According to scalar-relativistic PBE0, a single gas-phase pair of neutral V and Te atoms (head-on approach along the lowest potential curve found, at the stated c.m. energy) (remark: not checked against measurements) has a classical turning point at 1 eV of 1.887 angstrom, a classical turning point at 3 eV of 1.811 angstrom, a classical turning point at 10 eV of 1.644 angstrom, a classical turning point at 30 eV of 1.417 angstrom, a classical turning point at 100 eV of 1.131 angstrom and a classical turning point at 300 eV of 0.863 angstrom.